Sr-substituted polar orthorhombic ZrO2 with Sr on 3.12% of cation sites and 1.56% of the O sites vacant to compensate it, (001) film, 0% biaxial strain, Zr31SrO63 SQS cell, homogeneous polarization switching with polar and spacer layers interchanged by r²SCAN (remark: the same calculation in r2SCAN+rVV10 missed its lab check; real films switch at far lower fields) → homogeneous-switching coercive field from the path's steepest slope, forward 8.6 MV/cm, ideal coercive field from the steepest point of the switching energy profile, backward 6.9 MV/cm
polar orthorhombic ZrO2 containing Si on 6.25% of cation sites and uncompensated V_O on 1.56% of O sites, σ = 0, Zr30Si2O63 SQS (one configuration), homogeneous P reversal through Pbcm, O anions traversing the metal planes by r2SCAN+rVV10 (remark: this method missed its lab check; real films switch at far lower fields) → homogeneous-switching coercive field from the path's steepest slope, forward 30.3 MV/cm, ideal coercive field from the steepest point of the switching energy profile, backward 17.2 MV/cm
HfO2:(La,W) in the polar Pca2₁ phase, on 6.25% and 3.12% of cation sites respectively, fully relaxed at zero stress, one Hf29La2WO64 special quasirandom structure, uniform switching path that exchanges the polar and spacer layers by r²SCAN (remark: the same calculation in r2SCAN+rVV10 missed its lab check; another path to the same state is lower; real films switch at far lower fields) → homogeneous-switching coercive field from the path's steepest slope, forward 14.6 MV/cm, ideal coercive field from the steepest point of the switching energy profile, backward 9.8 MV/cm
wurtzite AlN with Er on 50% of the cation sites, stress-free, one quasi-random Al24Er24N48 cell, uniform polarization reversal through the layered hexagonal structure by LDA (remark: the same calculation in r2SCAN+rVV10 missed its lab check; real films switch at far lower fields) → homogeneous-switching coercive field from the path's steepest slope, forward 11.4 MV/cm, ideal coercive field from the steepest point of the switching energy profile, backward 11.7 MV/cm
Pca2₁ ZrO2 with 6.25% Y on cation sites and 3.12% F on anion sites, σ = 0, Zr30Y2O62F2 SQS (one configuration), homogeneous P reversal through Pbcm, O anions traversing the metal planes by LDA (remark: the same calculation in r2SCAN+rVV10 missed its lab check; real films switch at far lower fields) → homogeneous-switching coercive field from the path's steepest slope, forward 14.4 MV/cm, ideal coercive field from the steepest point of the switching energy profile, backward 14.4 MV/cm
Mn-substituted polar orthorhombic HfO2 with Mn on 3.12% of cation sites and 1.56% of the O sites vacant to compensate it, σ = 0, Hf31MnO63 SQS (one configuration), homogeneous P reversal through Pbcm, O anions traversing the metal planes by r2SCAN+rVV10 (remark: this method missed its lab check; real films switch at far lower fields) → homogeneous-switching coercive field from the path's steepest slope, forward 17.5 MV/cm, ideal coercive field from the steepest point of the switching energy profile, backward 17.5 MV/cm
polar orthorhombic (Pca21) ZrO2 with Sc on 6.25% of the cation sites and Nb on 6.25% of the cation sites, stress-free, one quasi-random Zr28Sc2Nb2O64 cell, uniform polarization reversal through the tetragonal structure by LDA (remark: the same calculation in r2SCAN+rVV10 missed its lab check; real films switch at far lower fields) → homogeneous-switching coercive field from the path's steepest slope, forward 10.6 MV/cm, ideal coercive field from the steepest point of the switching energy profile, backward 10.9 MV/cm
polar orthorhombic (Pca21) ZrO2 with Mn on 3.12% of the cation sites and compensating vacancies on 1.56% of the O sites, stress-free, one quasi-random Zr31MnO63 cell, uniform polarization reversal with the polar and spacer layers swapping roles by PBEsol (remark: the same calculation in r2SCAN+rVV10 missed its lab check; real films switch at far lower fields) → homogeneous-switching coercive field from the path's steepest slope, forward 9.2 MV/cm, ideal coercive field from the steepest point of the switching energy profile, backward 7.3 MV/cm
La-substituted polar orthorhombic Hf0.5Zr0.5O2 with La on 6.25% of cation sites and 1.56% of the O sites vacant to compensate it, (111) film, -1% biaxial strain, Hf15Zr15La2O63 SQS cell, homogeneous polarization switching with polar and spacer layers interchanged by r2SCAN+rVV10 (remark: this method missed its lab check; real films switch at far lower fields) → homogeneous-switching coercive field from the path's steepest slope, forward 8.7 MV/cm, ideal coercive field from the steepest point of the switching energy profile, backward 5.4 MV/cm
ZrO2:(Gd,Ta) in the polar Pca2₁ phase, on 6.25% and 6.25% of cation sites respectively, σ = 0, Zr28Gd2Ta2O64 SQS (one configuration), homogeneous P reversal through Pbcm, O anions traversing the metal planes by r²SCAN (remark: the same calculation in r2SCAN+rVV10 missed its lab check; real films switch at far lower fields) → homogeneous-switching coercive field from the path's steepest slope, forward 14.5 MV/cm, ideal coercive field from the steepest point of the switching energy profile, backward 14.6 MV/cm
Al-substituted polar orthorhombic Hf0.5Zr0.5O2 with Al on 6.25% of cation sites and 1.56% of the O sites vacant to compensate it, (001) film, -3% biaxial strain, Hf15Zr15Al2O63 SQS cell, homogeneous polarization switching with polar and spacer layers interchanged by r2SCAN+rVV10 (remark: this method missed its lab check; real films switch at far lower fields) → homogeneous-switching coercive field from the path's steepest slope, forward 9.8 MV/cm, ideal coercive field from the steepest point of the switching energy profile, backward 6.0 MV/cm
germanium-doped wurtzite GaN (6.25% of the cation sites) with 2.08% compensating cation vacancies, 0 GPa, one Ga44Ge3N48 quasirandom supercell, spatially uniform +P to −P switching through P6_3/mmc by PBEsol (remark: the same calculation in r2SCAN+rVV10 missed its lab check; real films switch at far lower fields) → homogeneous-switching coercive field from the path's steepest slope, forward 37.2 MV/cm, ideal coercive field from the steepest point of the switching energy profile, backward 37.2 MV/cm